Calculated properties

* Li2BeSiTe4 (I-4), substitutional aluminum on the beryllium site (AlBe), 1/4 substitution: r²SCAN lattice parameter a 6.332 angstrom, lattice parameter c 11.21 angstrom, mean dopant–neighbour distance over the 4 closest atoms 2.622 angstrom, volumetric strain based on volume per atom 1.947 %
* Cs2TlTiBr6 (I4/mmm): GGA-PBEsol highest spin magnetic moment among all atomic sites 0.866 μB
* TaMoN (P4/nmm): MVS DOS within ~0.4 eV of EF 0.262 states/eV per atom
* CrAlSe3 (P2_1/m): rVV10 (remark: doubtful) hole conductivity effective mass (directional harmonic mean) 0.953 m_e
* RbSbS2 (P-1): HSE06 formation enthalpy -0.79 eV atom⁻¹
* Tl2ZnF4(100) surface (I4/mmm), 4.1 Å thick film: EV93 EA 1.94 eV
* LaAuAs (P3m1): PET-OMAD-S (machine-learned potential) Voigt–Reuss–Hill shear modulus 31.12 GPa, Hill-averaged Young's modulus 83.23 GPa, second-order elastic constant C11 149.4 GPa, second-order elastic constant C12 75.39 GPa, second-order elastic constant C13 70.31 GPa, second-order elastic constant C33 82.93 GPa
* Sr2BiF2 (I4/mmm), neutral vacancy on the strontium sublattice (VSr), 25-atom cell, chemical potentials of the pure elements: r²SCAN formation energy E_f 4.23 eV